First-principles data

amorphous indium gallium oxide with an atomic In:Ga ratio of 1:5, Ga atom (bonded to 4 O; 2.65 Å from the defect) at interstitial H (charge -1; as a hydroxyl; nearest metals Ga at 2.3 Å, Ga at 2.5 Å, Ga at 2.6 Å, Ga at 2.7 Å and Ga at 2.9 Å)
functional: r²SCAN
remark: such values missed their lab check; a learned potential made the glass; metals trap two of the electrons, and in HSE06 such forms are almost never as stable as charge +1; includes a lasting rearrangement of the glass
quadrupole coupling C_Q of ⁷¹Ga: 16.9 MHz
field-gradient asymmetry η: 0.61

amorphous indium zinc oxide with an atomic In:Zn ratio of 1:2, O atom (bonded to 2 In and 2 Zn; to 2 In and 3 Zn without the defect; 2.68 Å from the defect) at interstitial H (charge -1; as a hydroxyl; nearest metals Zn at 2.4 Å, Zn at 2.5 Å, In at 2.9 Å, Zn at 3.0 Å and In at 3.1 Å)
functional: LAK on r2SCAN geometries
remark: such values missed their lab check; a learned potential made the glass; it may ionize in a larger cell; metals trap two of the electrons, and in HSE06 such forms are almost never as stable as charge +1; includes a lasting rearrangement of the glass
quadrupole coupling C_Q of ¹⁷O: 1.26 MHz

monoclinic ZnGaInO4 (space group P2/m, No. 10), indium monovacancy adjacent to nitrogen replacing oxygen, Ga and Zn ordered in rows, charge -1, spin 1/2, on the In site with 6 O at a mean 2.19 Å and the O site with 1 Ga and 3 In at a mean 2.15 Å, about C1 symmetry, nucleus: O with 2 Ga at 1.88 to 1.95 Å and 2 Zn at 2.00 to 2.25 Å, 2.72 Å from the atom with the most spin
functional: HSE
remark: this charge is never the stable one
principal ¹⁷O hyperfine value (smallest in size): -10.9 MHz
principal ¹⁷O hyperfine value (middle in size): -11.1 MHz
principal ¹⁷O hyperfine value (largest in size): -24.8 MHz
core-polarization part of the isotropic ¹⁷O hyperfine coupling: 3.38 MHz

gaseous MoO2Cl2(OH2), name: aquadichlorodioxomolybdenum
functional: binary-encounter-Bethe (BEB) theory on G0W0 levels//ωB97X-D3(BJ)
remark: not checked against measurements
peak total electron-impact ionization cross section: 16.2 Å²
electron energy at the peak of the ionization cross section: 82 eV

polar orthorhombic (Pca21) ZrO2 with Nd on 6.25% of the cation sites and compensating vacancies on 1.56% of the O sites, (001) thin film, in-plane biaxial strain -2%, one Zr30Nd2O63 quasirandom supercell, homogeneous ferroelectric switching along the Pbcm path in which O²⁻ penetrates the cation planes
functional: DFT-LDA
remark: not checked against measurements
switching barrier: 122.7 meV per formula unit
energy of the reversed state relative to the start, with the dopants left in place: 3.2 meV per formula unit
spontaneous polarization (half the charge switched along c): 66.3 μC/cm²

amorphous In-Zn oxide (In:Zn = 1:5), In atom (bonded to 4 O; 3.70 Å from the defect) at an O vacancy holding two H (charge 0; as two H on metals; the missing O was bonded to 2 In and 2 Zn; nearest metals Zn at 1.9 Å, In at 2.2 Å, In at 2.5 Å, Zn at 2.7 Å and Zn at 3.6 Å)
functional: r²SCAN
remark: such values missed their lab check, which had only other elements; a learned potential made the glass
quadrupole coupling C_Q of ¹¹⁵In: -202 MHz
field-gradient asymmetry η: 0.45

hexagonal Os (space group P6_3/mmc, No. 194), vacancy-mediated sodium diffusion, Os-site substitutional–vacancy pair, vacancy also on the Os site
functional: PBEsol on r2SCAN geometries
remark: the same calculation in r2SCAN missed its lab check on differences between solutes
activation energy of diffusion with equilibrium vacancies: 6.08 eV
activation energy of diffusion at a fixed vacancy concentration: 2.60 eV

gas-phase dissociation W(vtms)(CO)4 → W(vtms)(CO)3 + CO, vtms: vinyltrimethylsilane
functional: PBE0-D3(BJ)//ωB97X-D3(BJ)
remark: not checked against measurements
bond dissociation energy at 0 K: 1.63 eV

beta-Ga2O3 (space group C2/m), F on O's site next to a vacancy of Ga, on the Ga site with 4 O neighbours at a mean 1.84 Å and the O site with 3 Ga neighbours at a mean 1.91 Å, net spin 2 μB at charge 0 and 1 μB at charge -1
functional: r²SCAN
remark: from an extrapolated curve; such values missed their lab check
relaxation energy (charge 0, from the geometry of charge -1): 0.73 eV
Huang Rhys factor (charge 0, from the geometry of charge -1): 18

ZrS2 monolayer on a polar CuGaP2Se6 monolayer, √3×√3-on-1×1 heterostructure, rotation angle θ = 30°, misfit strain in the polar layer, which is polarized away from the ZrS2 on its Cu-free side
functional: HSE06 on r2SCAN+rVV10 geometries
remark: not checked against measurements
valence band maximum relative to the vacuum above (at K in the supercell's folded zone): -6.471 eV
share of the valence band maximum on layer 1 from the bottom: 99 %
share of the valence band maximum on layer 2 from the bottom: 1 %
conduction band minimum relative to the vacuum above (at M in the supercell's folded zone): -5.102 eV
share of the conduction band minimum on layer 1 from the bottom: 1 %
share of the conduction band minimum on layer 2 from the bottom: 99 %

Hf diffusing along the Cu(111)/TiN(111) CSL interface (N termination), 4:3 lattice match, 30° rotation, strains of -2.4% and -2.4% in TiN
functional: GGA-PBEsol
remark: the same calculation in r2SCAN missed its lab check; an idealized interface
migration barrier of the pair of substitutional Hf and a vacancy on Cu sites (along [-101]): 3.93 eV
migration barrier of the pair of substitutional Hf and a vacancy on Cu sites (along [1-21]): 3.93 eV

otherwise passivated Si(001)-(2×1):H surface, reaction Ge2H5* + H* → GeH2* + GeH4(g) (elimination from an adsorbed fragment; the group's GeH3 leaves with the other site's H, and its Ge atom bonds to that site) at the two atoms of one dimer (Ge-Ge2H5 and Ge-H), 2.36 nm² supercell
functional: HSE06-D3(BJ)//r2SCAN+rVV10 with a CCSD(T) cluster correction
remark: not checked against measurements; other bonds change too
reverse barrier (largest rise from a minimum to a saddle): 1.31 eV

wurtzite BeO, fluorine replacing oxygen adjacent to boron replacing beryllium, charge -2, C1 symmetry, local vibrational mode: the only one, mainly a stretch of O-B
functional: r²SCAN
remark: its lab check passed, but had no case like this; may lie within the host's longitudinal optical band
isotope shift of the harmonic wavenumber (¹⁰B in place of ¹¹B at the defect's B): 18.1 cm-1

monoclinic ZrO2, cadmium replacing zirconium, charge -1, spin 1/2, about C1 symmetry, nucleus: Zr with 7 O at 2.06 to 2.29 Å, 2.15 Å from the atom with the most spin
functional: DD-PBE0 on HSE06 geometries
remark: this charge is never the stable one; the isotropic part is numerically unsure by about 3 MHz; the isotropic part lacks core polarization
isotropic ⁹¹Zr hyperfine coupling a: 10.1 MHz

Sn interstitial in a-Si2N2O, charge state 0, averaged over the lowest-energy site in each cell
functional: r²SCAN
remark: a learned potential made the glass; the guest binds to a flaw of the glass in some cells
net spin moment: 0.0 μB

CH2C adsorbed on Al-terminated Al3Ti(110) precovered with 10.7 C per nm², surface cell area 1.4 nm²
functional: rev-vdW-DF2
remark: this method missed its lab check on clean surfaces; the surface itself rearranges; the layer rearranges into a lower form than its reference; the layer has a lower arrangement that the search missed; may include a further rebuilding of the surface
formation energy (against CH4(g) and H2(g)): 1.62 eV